{"compound": "cesium vanadium oxide (CsVO2)", "space_group": "I-42d, no. 122", "method": "r²SCAN+U+rVV10", "max. atomic moment [μB]": 1.47, "saturation magnetic polarisation J_s [T]": 0.32, "energy by which FM order is favored over the best competing order [meV per magnetic atom]": 2}
{"compound": "yttrium copper indium selenide (Y2CuInSe4)", "space_group": "Cmcm, no. 63", "method": "r²SCAN+rVV10", "formation energy from the elements [eV/atom]": -1.5}
{"compound": "vanadium oxide (VO)", "space_group": "Pm-3m, no. 221", "system": "no spin", "experiment": "VO (Fm-3m): cohesive energy = 1195 kJ/mol (heats of formation); VO (cubic, defect NaCl type, Fm-3m): density = 5.76 g/cm³", "method": "DFT (PBE)", "ρ_calc [g cm⁻³]": 5.55, "E_coh per atom [eV/atom]": 6.24, "D(E_F) [per eV per atom]": 0.64}
{"compound": "lithium molybdenum oxide (LiMoO2)", "space_group": "R-3m, no. 166", "method": "r²SCAN+U", "computed energy gap [eV]": 3.5}
{"compound": "rubidium lithium manganese oxide (RbLiMnO3)", "space_group": "Cmcm, no. 63", "method": "r²SCAN+U", "V/N [Å³/atom]": 13}
{"compound": "ThTeSe", "space_group": "P2_13, no. 198", "method": "r2SCAN meta-GGA", "computed energy gap [eV]": 2.0}
{"compound": "Li2SrSiS4", "space_group": "I-42m, no. 121", "experiment": "band gap = 3.94 eV (tetragonal), density = 2.661 g/cm³ (tetragonal, X-ray density)", "method": "HSEsol", "computed E_g^dir [eV]": 3.63, "ρ_calc [g cm⁻³]": 2.70, "ΔE vs. competing phases [meV atom⁻¹]": -31}
{"compound": "antifluorite Li2Se", "space_group": "Fm-3m", "experiment": "formation enthalpy = -417 kJ/mol (CaF2 structure (C1), 298 K)", "method": "HSE06 hybrid DFT", "formation energy from the elements [eV/atom]": -1.4}